First-principles data

Q: What does r²SCAN give for La3Ni4Sn4 (space group Immm)?
A: The average interband ε₂ between 800 and 2500 nm is 29.

Task: estimate the r²SCAN result for Y3Pd8Ag (space group R3m).
Answer: average interband ε₂ between 800 and 2500 nm 45

Task: estimate the r2SCAN+rVV10 result for hexagonal AuBaSb (space group P-6m2).
Answer: average interband ε₂ between 800 and 2500 nm 7.4

Q: What does r²SCAN give for hexagonal HfNSnZr (space group P-6m2)?
A: The average interband ε₂ between 800 and 2500 nm is 33.

Q: What does r²SCAN give for hexagonal Al3In2SnSr5 (space group P-6m2)?
A: The average interband ε₂ between 800 and 2500 nm is 24.

Q: What does r²SCAN give for tetragonal Ir6ScTa (space group P4/mmm)?
A: The average interband ε₂ between 800 and 2500 nm is 35.

Q: What does r²SCAN give for tetragonal GaPd6Sb (space group P4/mmm)?
A: The average interband ε₂ between 800 and 2500 nm is 47.

Q: What does r²SCAN give for tetragonal NPtRhSr2 (space group P4/mmm)?
A: The average interband ε₂ between 800 and 2500 nm is 22.

Q: What does r²SCAN give for monoclinic ordered SrHf0.5Zr0.5As2 (space group P2/m)?
A: The average interband ε₂ between 800 and 2500 nm is 10.

Task: estimate the r²SCAN result for trigonal ordered Ba0.5Ca0.5MgSi (space group P-3m1).
Answer: average interband ε₂ between 800 and 2500 nm 6.2

Q: What does r²SCAN give for tetragonal HfIr2Ru (space group P4/mmm)?
A: The average interband ε₂ between 800 and 2500 nm is 42.

Task: estimate the r²SCAN result for orthorhombic Ge6Pd4Y5 (space group Immm).
Answer: average interband ε₂ between 800 and 2500 nm 22

Task: estimate the r2SCAN+rVV10 result for monoclinic Cl5I (space group Pm).
Answer: average interband ε₂ between 800 and 2500 nm 5.1

Q: What does r²SCAN give for monoclinic AsSc6Se2Te3 (space group C2/m)?
A: The average interband ε₂ between 800 and 2500 nm is 15.

Q: What does r²SCAN give for hexagonal Al3RhSr2 (space group P63/mmc)?
A: The average interband ε₂ between 800 and 2500 nm is 25.

Task: estimate the r²SCAN result for hexagonal AsC2Hf3 (space group P63/mmc).
Answer: average interband ε₂ between 800 and 2500 nm 11

Task: estimate the r²SCAN result for monoclinic Au6CuZn2 (space group C2/m).
Answer: average interband ε₂ between 800 and 2500 nm 34

Task: estimate the r²SCAN result for Rh4Zn3Sn (space group P4/mmm).
Answer: average interband ε₂ between 800 and 2500 nm 17

Task: estimate the r²SCAN result for hexagonal C2GeHf3 (space group P63/mmc).
Answer: average interband ε₂ between 800 and 2500 nm 20

Task: estimate the r²SCAN result for tetragonal MnP2SrTc (space group I-4m2).
Answer: average interband ε₂ between 800 and 2500 nm 18

Q: What does r²SCAN give for orthorhombic Ag2PdZn3 (space group Cmmm)?
A: The average interband ε₂ between 800 and 2500 nm is 6.5.

Task: estimate the r²SCAN result for tetragonal In3Pd12Y (space group P4/mmm).
Answer: average interband ε₂ between 800 and 2500 nm 35

Task: estimate the r²SCAN result for ScZrAl2 (space group P4/mmm).
Answer: average interband ε₂ between 800 and 2500 nm 27

Task: estimate the r²SCAN result for orthorhombic Ge6Y5 (space group Cmmm).
Answer: average interband ε₂ between 800 and 2500 nm 29

Q: What does r²SCAN give for monoclinic ordered Y3CTe0.5Se1.5 (space group C2/m)?
A: The average interband ε₂ between 800 and 2500 nm is 7.6.

Q: What does r²SCAN give for tetragonal Au4Y (space group I4/m)?
A: The average interband ε₂ between 800 and 2500 nm is 29.

Task: estimate the r²SCAN result for tetragonal CoMnNi2 (space group P4/mmm).
Answer: average interband ε₂ between 800 and 2500 nm 22

Task: estimate the r²SCAN result for Zr3Pd2PtIn3 (space group P-62m).
Answer: average interband ε₂ between 800 and 2500 nm 26

Q: What does r²SCAN give for tetragonal CMo2Si2Sr (space group P4/mmm)?
A: The average interband ε₂ between 800 and 2500 nm is 22.

Task: estimate the r²SCAN result for trigonal Ba2IrSi (space group P-3m1).
Answer: average interband ε₂ between 800 and 2500 nm 6.8

Q: What does r²SCAN give for orthorhombic NiSc2 (space group Pnma)?
A: The average interband ε₂ between 800 and 2500 nm is 29.

Q: What does r²SCAN give for MnPd7As2 (space group I4/mmm)?
A: The average interband ε₂ between 800 and 2500 nm is 31.